Calculations on a lead-for-gallium substitution (site 3 of 3) in ordered In0.4Ga0.6P [#8] (11.1% Pb) with mBJ (remark: doubtful) yield a M_tot per cell of 0.495 Bohr magnetons and a maximum atom-resolved spin moment of 0.053 Bohr magnetons. With DFT-PBE, we obtain for a neutral cesium vacancy defect (12-fold site) in V2ScCs3O8 [#164] (28-atom cell) a M_tot per cell of 1 Bohr magnetons and a maximum atom-resolved spin moment of 0.084 Bohr magnetons.